Simulation summary

Calculations on substitutional phosphorus on the carbon site (P_C) in orthorhombic Zr₄SiC₂ (space group Cmcm, #63) (1 out of 8) with r2SCAN meta-GGA yield an average DOS within approximately ±0.4 eV of the Fermi level of 0.442 states/eV per atom.
With r2SCAN meta-GGA, we obtain for the tetragonal PdAgZn₂ (110) surface (space group P4/mmm, #123) (film 6.0 angstroms in thickness) (remark: doubtful) an average DOS within approximately ±0.2 eV of the Fermi level of 0.392 states/eV per atom.